DFT results

When SrPd2SiAs (I4mm) is calculated with r²SCAN, the first-neighbor distance r(Pd–Si) is 2.45 Å, the first-neighbor distance r(Si–As) is 2.46 Å and the first-neighbor distance r(Sr–As) is 3.25 Å.
When Ni2PdZn4 (I4/mmm) is calculated with r²SCAN, the first-neighbor distance r(Ni–Zn) is 2.50 Å and the first-neighbor distance r(Pd–Zn) is 2.50 Å.
We ran r2SCAN+rVV10 on Cs2Sc2Bi2S (I4/mmm) and found that its first-neighbor distance r(Sc–S) is 2.49 Å, its first-neighbor distance r(Sc–Bi) is 3.17 Å and its first-neighbor distance r(Cs–S) is 3.53 Å.
When BaPuBr6 (R-3) is calculated with r2SCAN+rVV10, the first-neighbor distance r(Pu–Br) is 2.76 Å and the first-neighbor distance r(Ba–Br) is 3.23 Å.
We ran r²SCAN on LaNiCu2 (Cmcm) and found that its first-neighbor distance r(Ni–Cu) is 2.44 Å and its first-neighbor distance r(La–Ni) is 2.65 Å.
We ran r²SCAN on Ba2AuScO4 (P4/mmm) and found that its first-neighbor distance r(Au–O) is 1.99 Å, its first-neighbor distance r(Sc–O) is 2.06 Å and its first-neighbor distance r(Ba–O) is 2.78 Å.
We ran r²SCAN on YFe10Si2 (Immm) and found that its NN Fe–Fe separation is 2.37 Å, its first-neighbor distance r(Fe–Si) is 2.41 Å and its first-neighbor distance r(Y–Fe) is 2.98 Å.
We ran r²SCAN on LaCuAl2 (Cmcm) and found that its first-neighbor distance r(Cu–Al) is 2.45 Å and its first-neighbor distance r(La–Cu) is 3.29 Å.
We ran r²SCAN on Pd5AlSn (P4/mmm) and found that its first-neighbor distance r(Pd–Al) is 2.50 Å, its NN Pd–Pd separation is 2.82 Å and its first-neighbor distance r(Pd–Sn) is 2.82 Å.
When C10H18O2 (P21) is calculated with r2SCAN+rVV10, the first-neighbor distance r(H–O) is 0.97 Å, the first-neighbor distance r(C–H) is 1.09 Å and the first-neighbor distance r(C–O) is 1.23 Å.
When Na2HgTe2 (Ibam) is calculated with r2SCAN+rVV10, the first-neighbor distance r(Hg–Te) is 2.88 Å and the first-neighbor distance r(Na–Te) is 3.10 Å.
When SrPd4Si (Pmma) is calculated with r²SCAN, the first-neighbor distance r(Pd–Si) is 2.38 Å and the first-neighbor distance r(Sr–Pd) is 3.05 Å.
We ran r2SCAN+rVV10 on Rb3CePu2Te6 (C2/m) and found that its first-neighbor distance r(Pu–Te) is 3.17 Å, its first-neighbor distance r(Ce–Te) is 3.20 Å and its first-neighbor distance r(Rb–Te) is 3.62 Å.
We ran r²SCAN on BaTiGeO5 (C2/c) and found that its first-neighbor distance r(Ge–O) is 1.76 Å, its first-neighbor distance r(Ti–O) is 1.88 Å and its first-neighbor distance r(Ba–O) is 2.62 Å.
We ran r2SCAN+rVV10 on Li2ThSb2 (P-3m1) and found that its first-neighbor distance r(Li–Sb) is 2.82 Å and its first-neighbor distance r(Th–Sb) is 3.19 Å.
When NbVSi2As2 (P4mm) is calculated with r²SCAN, the NN Si–Si separation is 2.44 Å, the first-neighbor distance r(V–Si) is 2.55 Å, the first-neighbor distance r(V–As) is 2.62 Å, the first-neighbor distance r(Nb–Si) is 2.66 Å and the first-neighbor distance r(Nb–As) is 2.67 Å.
When CaBr4 (P-1) is calculated with r2SCAN+rVV10, the NN Br–Br separation is 2.44 Å and the first-neighbor distance r(Ca–Br) is 2.91 Å.
When cadmium tellurate (P2/c) is calculated with r²SCAN, the first-neighbor distance r(Te–O) is 1.84 Å and the first-neighbor distance r(Cd–O) is 2.20 Å.
We ran r²SCAN on HfTi4S8 (R-3m) and found that its first-neighbor distance r(Ti–S) is 2.42 Å and its first-neighbor distance r(Hf–S) is 2.51 Å.
When Zn2SbBr (I-42d) is calculated with r2SCAN+rVV10, the first-neighbor distance r(Zn–Sb) is 2.54 Å and the first-neighbor distance r(Zn–Br) is 2.71 Å.
We ran r²SCAN on NdCrAsO (P4/nmm) and found that its first-neighbor distance r(Nd–O) is 2.33 Å and its first-neighbor distance r(Cr–As) is 2.53 Å.
We ran r²SCAN on Hf2MoFe3 (R-3m) and found that its NN Fe–Fe separation is 2.52 Å, its first-neighbor distance r(Mo–Fe) is 2.54 Å and its first-neighbor distance r(Hf–Fe) is 2.96 Å.
We ran r²SCAN on Mn2TaGa (P4/mmm) and found that its first-neighbor distance r(Mn–Ga) is 2.66 Å and its first-neighbor distance r(Mn–Ta) is 2.66 Å.
When Eu3Cu8Sn4 (P63mc) is calculated with r²SCAN, the NN Cu–Cu separation is 2.48 Å, the first-neighbor distance r(Cu–Sn) is 2.66 Å and the first-neighbor distance r(Eu–Cu) is 3.20 Å.
When Hf3Cu2Zn7 (R-3m) is calculated with r²SCAN, the first-neighbor distance r(Cu–Zn) is 2.47 Å, the NN Zn–Zn separation is 2.50 Å, the first-neighbor distance r(Hf–Cu) is 2.94 Å and the first-neighbor distance r(Hf–Zn) is 2.95 Å.
When La4Ni13C4 (Cmmm) is calculated with r²SCAN, the NN C–C separation is 1.36 Å, the first-neighbor distance r(Ni–C) is 1.88 Å, the NN Ni–Ni separation is 2.44 Å and the first-neighbor distance r(La–Ni) is 2.65 Å.
We ran r²SCAN on Sr2CaIr (Pnma) and found that its first-neighbor distance r(Ca–Ir) is 2.81 Å and its first-neighbor distance r(Sr–Ir) is 3.09 Å.
We ran r2SCAN+U+rVV10 on CsHg2MnCl8 (P-1) and found that its first-neighbor distance r(Mn–Cl) is 2.27 Å, its first-neighbor distance r(Hg–Cl) is 2.33 Å and its first-neighbor distance r(Cs–Cl) is 3.38 Å.
When Ca2IrGa2 (C2/c) is calculated with r²SCAN, the first-neighbor distance r(Ir–Ga) is 2.50 Å and the first-neighbor distance r(Ca–Ga) is 3.05 Å.
We ran r2SCAN+U on NaV3O6 (P-1) and found that its first-neighbor distance r(V–O) is 1.75 Å and its first-neighbor distance r(Na–O) is 2.26 Å.
We ran r²SCAN on AuSn5 (Cmmm) and found that its first-neighbor distance r(Au–Sn) is 2.95 Å and its NN Sn–Sn separation is 3.20 Å.
We ran r²SCAN on Sc7C2Cl10 (C2/m) and found that its first-neighbor distance r(Sc–C) is 2.17 Å and its first-neighbor distance r(Sc–Cl) is 2.50 Å.